Computed values

amorphous SiO2 with 4.1 OH per nm², band of the scissor of CH2 bonded to C and Si (one mode per cell) at the reacting site after the step O-H* + Si(nPr)Cl3 → O-Si(nPr)Cl2* + HCl, 1.5 nm² cell by rev-vdW-DF2 (remark: not checked against measurements; one small patch, and a learned potential made the glass; the product may have lower forms) => integrated IR absorption intensity per cell, polarised along the surface normal 0.0 km/mol
otherwise hydrogen-terminated Ge(110) surface, band of the Si-H stretch of SiH bonded to Ge (mixed with the Ge-H stretch of GeH bonded to three Ge; one mode per cell) at the reacting site after the step SiH3* → SiH* + H2(g) (at two bonded surface atoms (Ge-SiH3 and Ge-H)), 1.4 nm² cell by r2SCAN+rVV10 (remark: not checked against measurements; this method's intensities are noisy on Si and Ge, and weak ones by twofold or more; the product may have lower forms) => integrated IR absorption intensity per cell, polarised along the surface normal 0.1 km/mol
hydroxyl-covered (0001) face of alpha-Al2O3 with 15.3 bridged OH groups/nm², band of the bend of OH bonded to two Al (mixed with the bend of OH bonded to two Al and Mo; the 2nd highest in wavenumber of 4 such; 2 modes per cell) at the reacting site after the step O-H* + MoOCl4 → O-MoOCl3* + HCl, 1.4 nm² cell by r2SCAN+rVV10 (remark: not checked against measurements; the product may have lower forms) => integrated IR absorption intensity per cell, polarised along the surface normal 32 km/mol
clean Si(100)-p(2×2) with buckled dimers, band of the skeletal bend at N bonded to two C, Hf and Si (mixed with the skeletal bend at Si bonded to N and three Si; Hf-N stretch of N bonded to two C, Hf and Si; one mode per cell) at the reacting site after the step Hf(NEtMe)4 → Hf(NEtMe)3* + NEtMe*, 1.2 nm² cell by GGA-PBEsol (remark: not checked against measurements; the product may have lower forms) => integrated IR absorption intensity per cell, polarised along the surface normal 0.1 km/mol
β-Si3N4(0001) with 6.0 NH2/nm² and 6.0 NH/nm², band of the antisymmetric N-H stretch of NH2 bonded to Si (2 modes per cell) at the reacting site after the step N-MoF5* + NH3 → N-MoF4(NH2)* + HF (earlier: MoF6 binds at N-H and loses F as HF; one surface proton had also moved), 1.5 nm² cell by GGA-PBEsol (remark: not checked against measurements; the product may have lower forms) => integrated IR absorption intensity per cell, polarised along the surface normal 14 km/mol
otherwise hydrogen-covered (11-20) face of 4H-SiC, band of the umbrella of SiH3 bonded to C (mixed with the bend of SiH bonded to three C; one mode per cell) at the reacting site after the step SiH4(g) → SiH3* + H* (at two bonded surface atoms (bare Si and bare C)), 1.1 nm² cell by r2SCAN+rVV10 (remark: not checked against measurements; the product may have lower forms) => integrated IR absorption intensity per cell, polarised along the surface normal 41 km/mol
diamond(111) with each topmost C atom bonded to one H atom, band of the C-H stretch of CH bonded to three C (4 modes per cell) at the reacting site before the step C-H* + SiMe3(NMe2) → C-SiMe3* + HNMe2, 0.9 nm² cell by GGA-PBEsol (remark: not checked against measurements; rough, from few k-points) => infrared intensity per cell, sum of the two in-plane polarizations 0.0 km/mol
AlN(0001) with Al on-top site coverages θ(NH2) = 0.75 and θ(NH3) = 0.25, band of the rock of NH3 bonded to Al (6 modes per cell), 1.0 nm² cell by GGA-PBEsol (remark: not checked against measurements; the slab has an unscreened polarization field) => integrated IR absorption intensity per cell, polarised along the surface normal 8.1 km/mol
H-terminated Si0.5Ge0.5(100)-(2×1) (one H per dimer atom), band of the bend of GeH bonded to Ge and two Si (mixed with the bend of GeH bonded to two Ge and Si; 4 modes per cell), 1.2 nm² cell by r2SCAN+rVV10 (remark: not checked against measurements; this method's intensities are noisy on Si and Ge, and weak ones by twofold or more; one random arrangement of the alloy) => integrated IR absorption intensity per cell, polarised along the surface normal 0.6 km/mol
OH-covered monoclinic HfO2(-111) (2.3 terminal OH nm⁻², 2.3 bridging OH nm⁻²), band of the bend of OH bonded to two Hf (mixed with the Hf-O stretch of OH bonded to two Hf; the 5th highest in wavenumber of 5 such; one mode per cell) at the reacting site after the step (O)2HfCl2* + H2O → (O)2HfCl(OH)* + HCl (earlier: HfCl4 binds at O-H and loses Cl as HCl, then the grafted group loses Cl as HCl to another O-H), 1.3 nm² cell by GGA-PBEsol (remark: not checked against measurements; the product may have lower forms; rough, from few k-points) => infrared intensity per cell, sum of the two in-plane polarizations 130 km/mol